{"compound": "Al2 As1 Sb1", "space_group": "No. 115", "method": "LDA", "directionally averaged hole effective mass (harmonic mean) [m₀]": 0.187}
{"compound": "tetragonal STO", "space_group": "No. 140", "system": "[110]–[001] shear strain: +1.5%", "method": "PBEsol", "remark": "doubtful", "directionally averaged hole effective mass (harmonic mean) [m₀]": 1.479}
{"compound": "PbZrO3 (PZO)", "space_group": "No. 62", "system": "+2% [010] uniaxial strain", "method": "PBE", "remark": "doubtful", "directionally averaged hole effective mass (harmonic mean) [m₀]": 0.867}
{"compound": "hafnium zirconium titanium oxide HfZr2TiO8", "space_group": "No. 21", "method": "PBE", "remark": "doubtful", "directionally averaged hole effective mass (harmonic mean) [m₀]": 2.894}
{"compound": "rhenium molybdenum sulfide ReMoS4", "system": "isolated sheet", "method": "r2SCAN", "directionally averaged hole effective mass (harmonic mean) [m₀]": 1.030}
{"compound": "Mg3P2 (magnesium phosphide)", "space_group": "No. 164", "method": "vdW-DF-C09", "directionally averaged hole effective mass (harmonic mean) [m₀]": 0.290, "isotropic shear modulus μ (Hill approximation) [GPa]": 31.83, "E_Hill [GPa]": 81.72, "elastic constant C11 [GPa]": 118.0, "elastic constant C12 [GPa]": 54.64}
{"compound": "CdInAlO4", "space_group": "R3m", "method": "PBE", "remark": "doubtful", "directionally averaged hole effective mass (harmonic mean) [m₀]": 2.888}
{"compound": "LaAlO3 (LAO)", "space_group": "No. 74", "method": "PBEsol", "remark": "doubtful", "directionally averaged hole effective mass (harmonic mean) [m₀]": 1.528}
{"compound": "Sr2HfZrO6", "space_group": "I4/m", "method": "PBEsol", "remark": "doubtful", "directionally averaged hole effective mass (harmonic mean) [m₀]": 2.551}
{"compound": "yttrium rhenium oxide Y3ReO8", "space_group": "No. 63", "method": "PBEsol", "directionally averaged hole effective mass (harmonic mean) [m₀]": 2.565}
{"compound": "Sc4AlGaN6", "space_group": "C2/m", "system": "+0.8% biaxial strain in the (001) plane", "method": "PBEsol", "directionally averaged hole effective mass (harmonic mean) [m₀]": 0.428, "strain energy per atom [meV atom⁻¹]": 2.072, "⟨σ∥⟩ (tension positive) [GPa]": 3.926}
{"compound": "AlAs (aluminum arsenide)", "system": "under biaxial strain of +1.6% in the (110) plane, other dimensions fixed", "method": "PBE", "directionally averaged hole effective mass (harmonic mean) [m₀]": 0.208, "strain energy per atom [meV atom⁻¹]": 5.918, "⟨σ∥⟩ (tension positive) [GPa]": 2.460}